Computed values

barium orthovanadate (Ba₃V₂O₈) in R3̄m was studied in r2SCAN meta-GGA, where its static dielectric constant ε0 equals 19.4. In experiments on it, the static permittivity is 13 (ceramic, at microwave frequency).

Ba₂ZnTeO₆ in Fm3̄m was studied in r2SCAN meta-GGA, where its static dielectric constant ε0 equals 18.3.

Within HSE06 hybrid DFT, monoclinic perovskite bismuth scandate is found to have a static dielectric constant ε0 of 30.1.

Within HSE06 hybrid DFT, In₆WO₁₂ in R3̄ is found to have a static dielectric constant ε0 of 41.0.

Within r2SCAN meta-GGA, indium tantalate (InTaO₄) in C2/c is found to have a static dielectric constant ε0 of 26.4.

Y2Cr2O7 in Fd-3m was studied in r²SCAN+U, with HSE06's ε∞, where its static dielectric constant ε0 equals 43.4.

Within r2SCAN meta-GGA, Nd2Si2O7 in P21/c is found to have a static dielectric constant ε0 of 12.4.

Within r2SCAN meta-GGA, calcium metagermanate (CaGeO₃) in C2/c is found to have a static dielectric constant ε0 of 10.8. Measurements on CaGeO3 (phase not stated) find a static permittivity of 8.9 (ceramic, at 10 GHz).

marcasite-type ruthenium diarsenide was studied in r²SCAN+rVV10, where its static dielectric constant ε0 equals 31.3.

Ag₂Te₄O₁₁ in P1̄ was studied in HSE06 hybrid DFT, where its static dielectric constant ε0 equals 20.8.

Within r2SCAN meta-GGA, KLaPdO₃ in C2/m is found to have a static dielectric constant ε0 of 13.7.

calcium pyrovanadate (Ca₂V₂O₇) in P1̄ was studied in HSE06 hybrid DFT, where its static dielectric constant ε0 equals 14.2.

rocksaline MgMoN₂ was studied in HSE06 hybrid DFT, where its static dielectric constant ε0 equals 14.7.

Within r2SCAN meta-GGA, PrLuO3 in Pnma is found to have a static dielectric constant ε0 of 25.2.

Within r²SCAN, with HSE06's ε∞, pyrochlore Y₂Mn₂O₇ is found to have a static dielectric constant ε0 of 20.6.

LaY₃Sc₄O₁₂ in Pm was studied in HSE06 hybrid DFT, where its static dielectric constant ε0 equals 27.0.

Within r²SCAN, with HSE06's ε∞, Nd₂NiCoO₆ in P2₁/c is found to have a static dielectric constant ε0 of 19.1.

monoclinic wolframite scandium niobate was studied in r2SCAN meta-GGA, where its static dielectric constant ε0 equals 25.1.

LaMoO4 in C2/c was studied in r²SCAN+U, with HSE06's ε∞, where its static dielectric constant ε0 equals 23.6.

Within r²SCAN+U, with HSE06's ε∞, NiTeO3 in Pnma is found to have a static dielectric constant ε0 of 15.6.

scandia (Sc₂O₃) in R3̄c was studied in r2SCAN meta-GGA, where its static dielectric constant ε0 equals 19.0. Experimentally, Sc2O3 (bixbyite, Ia-3) has a static permittivity of 14.

Lu₂Te₄O₁₁ in C2/c was studied in HSE06 hybrid DFT, where its static dielectric constant ε0 equals 22.3.

Within r²SCAN, with HSE06's ε∞, Mg₄Mo₂O₉ in C2/c is found to have a static dielectric constant ε0 of 15.7.

Within r2SCAN meta-GGA, Ba₄HfO₆ in R3̄c is found to have a static dielectric constant ε0 of 24.7.